Simulation summary

AlN, scandium-vacancy pair (Sc_Al–V_N), charge -1, spin 1, about Cs symmetry, nucleus: N with 4 Al at 1.87 to 1.93 Å, 3.56 Å from the atom with the most spin, mean of 4 alike | HSE06 | Np↑ − Np↓ in the atom's PAW sphere: 0.029 electrons
HfO2 [Pca21], yttrium-vacancy pair (Y_Hf–V_O), charge +2, spin 1/2, on the O site with 3 Hf at a mean 2.10 Å, about C1 symmetry, nucleus: O with 3 Hf at 2.03 to 2.18 Å, 4.95 Å from the atom with the most spin | HSE06 (remark: the electron may be partly the host's own) | Np↑ − Np↓ in the atom's PAW sphere: 0.017 electrons
beta-Ga2O3 [C2/m], beryllium-sulfur pair (Be_Ga–S_O), charge 0, spin 1/2, on the Ga site with 4 O at a mean 1.84 Å and the O site with 3 Ga at a mean 1.91 Å, about Cs symmetry, nucleus: Be with 3 O at 1.61 to 1.62 Å and 1 S at 2.17 Å, part of the defect, 2.17 Å from the atom with the most spin | HSE06 (remark: this charge is never the stable one) | Np↑ − Np↓ in the atom's PAW sphere: -0.001 electrons
h-BN [P63/mmc], nitrogen-vacancy pair (N_B–V_B), at the measured lattice, charge +1, spin 1, about C2v symmetry, nucleus: N with 3 B at 1.42 to 1.44 Å, 2.91 Å from the atom with the most spin, mean of 2 alike | HSE06 | Np↑ − Np↓ in the atom's PAW sphere: 0.018 electrons
C [Fd-3m], Be on C's site next to Be on C's site, charge 0, spin 1, about C3v symmetry, nucleus: Be with 3 C at 1.77 Å and 1 Be at 1.86 Å, part of the defect, 1.77 Å from the atom with the most spin | HSE06 | Np↑ − Np↓ in the atom's PAW sphere: 0.113 electrons
baddeleyite (ZrO2), iridium-for-zirconium substitution (Ir_Zr), charge +3, spin 2, about C1 symmetry, nucleus: O with 1 Ir at 1.86 Å and 2 Zr at 2.20 to 2.26 Å, 1.86 Å from the atom with the most spin | HSE06 | Np↑ − Np↓ in the atom's PAW sphere: 0.242 electrons
HfZrO4 [Pc], aluminum-titanium pair (Al_Zr–Ti_Hf), polar orthorhombic phase, Hf and Zr in alternate (001) planes, charge -2, spin 1/2, about C1 symmetry, nucleus: O with 1 Ti at 2.03 Å, 1 Zr at 2.06 Å and 1 Hf at 2.11 Å, 2.03 Å from the atom with the most spin | HSE06 | Np↑ − Np↓ in the atom's PAW sphere: -0.003 electrons
α-quartz SiO2 [P3221], hafnium-tin pair (Hf_Si–Sn_Si), charge +1, spin 1/2, about C1 symmetry, nucleus: O with 1 Si at 1.62 Å and 1 Hf at 1.92 Å, 2.56 Å from the atom with the most spin | HSE06 | Np↑ − Np↓ in the atom's PAW sphere: 0.039 electrons
beta-Si3N4, oxygen-silicon pair (O_N–Si_N), charge -1, spin 1/2, on the N site with 3 Si at a mean 1.74 Å and the N site with 3 Si at a mean 1.74 Å, about C1 symmetry, nucleus: O with 2 Si at 1.59 to 1.66 Å, part of the defect, 2.54 Å from the atom with the most spin | HSE06 | Np↑ − Np↓ in the atom's PAW sphere: 0.034 electrons
hexagonal La2O3 [P-3m1], Hf on La's site next to N on O's site, charge +1, spin 1/2, on the O site with 6 La at a mean 2.73 Å, about C1 symmetry, nucleus: O with 4 La at 2.36 to 2.48 Å, 4.88 Å from the atom with the most spin | HSE06 (remark: this charge is never the stable one) | Np↑ − Np↓ in the atom's PAW sphere: 0.010 electrons
α-Al2O3 [R-3c], Zn on Al's site next to Zn on Al's site, charge -1, spin 1/2, about C1 symmetry, nucleus: O with 3 Al at 1.82 to 1.92 Å and 1 Zn at 1.95 Å, 2.65 Å from the atom with the most spin | HSE06 (remark: HSE06, which gave the structure, may spread the hole too far) | Np↑ − Np↓ in the atom's PAW sphere: 0.026 electrons
cubic Y2O3 [Ia-3], calcium-calcium pair (Ca_Y–Ca_Y), charge -1, spin 1/2, on the Y site with 6 O at a mean 2.28 Å and the Y site with 6 O at a mean 2.28 Å, about C1 symmetry, nucleus: O with 3 Y at 2.24 to 2.27 Å and 1 Ca at 2.38 Å, 2.98 Å from the atom with the most spin | HSE06 (remark: this charge is never the stable one) | Np↑ − Np↓ in the atom's PAW sphere: 0.033 electrons
zinc-blende GaAs [F-43m], Ga on As's site next to N on As's site, charge 0, spin 1, about Cs symmetry, nucleus: N with 4 Ga at 2.04 to 2.06 Å, part of the defect, 3.96 Å from the atom with the most spin | HSE06 (remark: the ground state is unsure) | Np↑ − Np↓ in the atom's PAW sphere: -0.002 electrons
HfSiO4 [I41/amd], F on O's site next to interstitial H, charge -1, spin 1/2, about C1 symmetry, nucleus: O with 1 Si at 1.67 Å and 2 Hf at 2.09 to 2.14 Å, 4.73 Å from the atom with the most spin | HSE06 (remark: this charge is never the stable one) | Np↑ − Np↓ in the atom's PAW sphere: 0.003 electrons